BrCaF in F-43m was studied in DFT (LDA), where its V/N equals 20.8 Å³ per atom.